We ran HSE06 on ordered Zn0.5Cd0.5S0.5Se0.25Te0.25 in Aem2 and found that its median of the energy distribution of optical transitions is 6.154 eV.

When ZrGe5As8 in I-4 is calculated with PET-MAD-S 1.6 (machine-learned potential) (remark: without LO-TO splitting), the highest optical phonon frequency at Γ is 269 1/cm.

When Na2IrF6 in P-31m (at 10 GPa) is calculated with LDA (remark: doubtful: it relaxed to a cell whose proportions differ from the given one's by over 8%), the theoretical electronic band gap is 0.00 eV.

We ran PBEsol on MnRh2WO8 in Cmmm (-2.4% biaxial strain in the (100) plane) and found that its total magnetic moment per atom is 0.22 μ_B/atom.

We ran HISS on Cu2MnHfS4 in Fmm2 and found that its mean atomic volume is 20.8 Å³ per atom.

When ordered YSc0.5In0.5N2 in Pmmm is calculated with GW (G0W0@HSE06), the theoretical electronic band gap is 1.71 eV.

We ran PBEsol on ordered Mg0.25Cd0.5Hg0.25S in I-42m (+0.8% uniaxial strain along [100]) and found that its hole eff. mass (directional harmonic avg.) is 0.377 mₑ, its median of the energy distribution of optical transitions is 5.396 eV, its strain-induced change in total energy is 0.115 meV per atom and its σ (uniaxial, tension positive) is 0.218 GPa.

When Nb8Fe in I4/mmm is calculated with MACE-MPA-0 (machine-learned potential), the isotropic shear modulus μ (Hill approximation) is 33.46 GPa, the VRH Young's modulus is 94.71 GPa, the single-crystal elastic constant C11 is 288.2 GPa, the single-crystal elastic constant C12 is 137.2 GPa, the single-crystal elastic constant C13 is 138.6 GPa and the single-crystal elastic constant C33 is 271.1 GPa.

We ran PBEsol on Mg4HgPbSe4Te2 in Cm (-1.5% biaxial strain in the (010) plane) and found that its mean atomic volume is 29.9 Å³ per atom.

When Magnéli phase W10O29 (+2.4% shear strain between [001] and [010]) is calculated with r²SCAN+SOC, the theoretical electronic band gap is 0.00 eV.

We ran MACE-MPA-0 (machine-learned potential) on BaCeMn2O6 in P4/mmm and found that its isotropic shear modulus μ (Hill approximation) is 75.70 GPa, its VRH Young's modulus is 194.8 GPa, its single-crystal elastic constant C11 is 240.9 GPa, its single-crystal elastic constant C12 is 126.5 GPa, its single-crystal elastic constant C13 is 100.5 GPa and its single-crystal elastic constant C33 is 234.9 GPa.

We ran r2SCAN on SbGaO2Se in P4mm and found that its threshold energy for strong absorption (10 per micrometer) is 2.506 eV, its R(589 nm) is 30.57 %, its optical constant n at 589 nm is 3.471, its k (589 nm) is 0.084, its optical constant n at 193 nm is 1.824 and its k (193 nm) is 1.842.

We ran GFN1-xTB (tight binding) on SnGe4Si7 in P3m1 and found that its mean atomic volume is 23.4 Å³ per atom.

When Zn2N in P42/mnm is calculated with PBEsol, the average DOS within approximately ±0.2 eV of the Fermi level is 0.428 states/eV per atom.

When CdPdPtGe2 in I-4m2 is calculated with r²SCAN+SOC, the mean atomic volume is 18.4 Å³ per atom.

When TaNbVWTe8 in Cm (+3% biaxial strain in the (100) plane) is calculated with r²SCAN+rVV10 (remark: doubtful), the total magnetic moment per atom is 0.19 μ_B/atom.

When MgGaAlS3Se in Cc is calculated with MACE-MPA-0 (machine-learned potential), the enthalpy of formation is -0.98 eV per atom.

When Mg2La2Sb2C in I4/mmm is calculated with PBEsol, the bulk modulus B is 60 GPa.

We ran BEEF-vdW on FeAuSb4 in P2/m and found that its average DOS within approximately ±0.2 eV of the Fermi level is 0.546 states/eV per atom.

We ran TPSS on CsGaTe2 in Ama2 (remark: doubtful: it includes the strain energy of another functional's geometry) and found that its enthalpy of formation is -0.75 eV per atom.

We ran HSE06 on BaMgSeSO8 in R3 (at 5 GPa) and found that its theoretical electronic band gap is 6.65 eV.

We ran r2SCAN on Ti3MoAl2 in P-3m1 (-1.5% uniaxial strain along [0001]) and found that its cell parameter a is 4.491 Å, its lattice parameter c is 5.429 Å, its volumetric mass density is 5.139 g/cm^3, its nearest-neighbor distance averaged over all atoms is 2.657 Å, its distance from titanium to the closest atom in its first coordination shell is 2.628 Å and its longest Ti bond length in the first coordination shell is 3.246 Å.

When BaCdSn2O6 in R32 is calculated with TASK, the theoretical lowest direct bandgap is 2.383 eV.

We ran HLE17 on Mg2CdZnTe4 in Cm (-1.5% uniaxial strain along [001]) and found that its hole eff. mass (directional harmonic avg.) is 0.522 mₑ.